With r²SCAN molecular dynamics, we obtain for one impact of a neutral 50 eV Ar atom on (2×1)-reconstructed silicon (100) surface with one hydrogen atom bonded to each dimer atom (incident at 75° from the normal, on a line that passes 1.61 Å from H 1.4 Å above the top and 0.75 Å from H 1.4 Å above the top, slab at 0 K) (remark: one trajectory, not a mean) a greatest depth of the Ar (below the host's highest atom, negative above it) of -1.79 Å, a closest approach of the projectile to any H atom of 1.72 Å, a closest approach of the projectile to any Si atom of 2.01 Å, a greatest recoil energy of any of the slab's Si atoms of 1.15 eV and a greatest recoil energy of any of the slab's H atoms of 2.83 eV.
With r²SCAN molecular dynamics, we obtain for one impact of a neutral 50 eV Ar atom on bare TiN(100) (incident at 30° from the normal, on a line that passes 0.06 Å from N at the top and 1.98 Å from Ti 0.2 Å below the top, slab at 0 K) (remark: one trajectory, not a mean) a greatest depth of the Ar (below the host's highest atom, negative above it) of 0.23 Å, a closest approach of the projectile to any N atom of 1.30 Å, a closest approach of the projectile to any Ti atom of 1.95 Å, a greatest recoil energy of any of the slab's Ti atoms of 6.18 eV and a greatest recoil energy of any of the slab's N atoms of 18.18 eV.